First-principles data

According to DFT-HSE06, a peroxide defect formed by hole self-trapping (charge state +2) in low-density a-InGaZnO4 (5.24 g/cm³) (remark: a learned potential made the glass; not checked against measurements, and a related check on crystals missed) has a s.d. of the (+2/0) transition energy level across sites at the valence band maximum (VBM) of 0.21 eV and a standard deviation of the (+2/0) charge transition level above the VBM, across sites at the top of the valence band of 0.17 eV.

At the DD-PBE0 level, a +2 charged peroxide defect (self-trapped holes) in amorphous indium gallium zinc oxide (In:Ga:Zn = 1:4:1) (remark: a learned potential made the glass; not checked against measurements, and a related check on crystals missed) shows a s.d. of the (+2/0) transition energy level across sites at the valence band maximum (VBM) of 0.19 eV and a standard deviation of the (+2/0) charge transition level above the VBM, across sites at the top of the valence band of 0.22 eV.